Simulation summary

formula  case  method  remark  result
amorphous InZnO_x (In/Zn = 1/2)  O atom (bonded to 2 In and 2 Zn; 2.73 Å from the defect) at an O vacancy with one H 2.5 Å away (charge -1; as H on metal; the missing O was bonded to 1 In and 3 Zn; the metals nearest to the vacant site are In at 1.6 Å, Zn at 1.8 Å, Zn at 1.8 Å, Zn at 2.1 Å and In at 3.4 Å)  LAK on r2SCAN geometries  such values missed their lab check; a learned potential made the glass; it may ionize in a larger cell; metals trap two of the electrons, and in HSE06 such forms are almost never as stable as charge +1  C_Q(¹⁷O) 1.80 MHz
amorphous InZnO_x (In/Zn = 1/3)  O atom (bonded to 4 Zn; 3.94 Å from the defect) at an O vacancy (charge +2; the missing O was bonded to 4 Zn; nearest metals Zn at 2.2 Å, Zn at 2.4 Å, Zn at 2.5 Å, Zn at 2.8 Å and Zn at 3.5 Å)  LAK on r2SCAN geometries  such values missed their lab check; a learned potential made the glass  C_Q(¹⁷O) -1.71 MHz
amorphous InGaO_x (In/Ga = 1/5)  O atom (bonded to 2 In and 1 Ga; 2.91 Å from the defect) at interstitial H (charge -1; as H on metal; nearest metals In at 1.8 Å, In at 2.0 Å, Ga at 2.8 Å, Ga at 2.8 Å and In at 3.2 Å)  r2SCAN  such values missed their lab check; a learned potential made the glass; usually not the lowest form at this charge; includes a lasting rearrangement of the glass  C_Q(¹⁷O) 5.28 MHz; electric-field-gradient (EFG) asymmetry η 0.79
amorphous In-Ga-Zn oxide (In:Ga:Zn = 1:3:2)  O atom (bonded to 1 In and 2 Ga; 2.55 Å from the defect) at an O vacancy with one H 2.1 Å away (charge -1; as H on metal; the missing O was bonded to 1 In, 1 Ga and 1 Zn; the metals nearest to the vacant site are Zn at 1.5 Å, Ga at 1.6 Å, In at 2.4 Å, Ga at 3.1 Å and Zn at 3.3 Å)  r2SCAN  such values missed their lab check; a learned potential made the glass; the structure isn't a minimum in HSE06; metals trap two of the electrons, and in HSE06 such forms are almost never as stable as charge +1  C_Q(¹⁷O) 5.37 MHz; electric-field-gradient (EFG) asymmetry η 0.68